Computed values

Within r2SCAN meta-GGA, YRu [P63/mmc] is found to have a lowest optical phonon at the zone centre (negative if imaginary) of 83.26 cm⁻¹, a resistivity from phonons at 300 K (in the basal plane) of 55.06 μΩ cm, a resistivity from phonons at 300 K (along c) of 2.815 μΩ cm, an electron-phonon coupling constant λ of 0.368 and an electrons' mean free path at 300 K of 16.02 nm.

Within PET-OMat-S (machine-learned potential), monoclinic Pb$_{2}$Au$_{2}$LiNaTe$_{4}$ [P2] is found to have a lowest optical phonon at the zone centre (negative if imaginary) of 24.73 cm⁻¹.

SrLaAg2Ga2 [P-3m1] was studied in HSE12 (remark: doubtful: it relaxed to a cell whose proportions differ from the given one's by over 8%), where its lowest optical phonon at the zone centre (negative if imaginary) equals 74.37 cm⁻¹.

Within r2SCAN meta-GGA, cubic Pb$_{5}$Sn$_{3}$Rh$_{4}$ [P$\bar{4}$3m] is found to have a lowest optical phonon at the zone centre (negative if imaginary) of 46.18 cm⁻¹.